Computed values

- c-Si, interstitial silicon, charge +1, spin 1/2, about C3v symmetry, nucleus: Si with 4 Si at 2.38 to 2.39 Å, 2.79 Å from the atom with the most spin: HSE06 (remark: this charge is never the stable one) net spin on the atom (in its Voronoi cell) 0.013 electrons, net s spin on the atom (in its PAW sphere) 0.010 electrons, net p spin on the atom (in its PAW sphere) -0.001 electrons, net d spin on the atom (in its PAW sphere) 0.001 electrons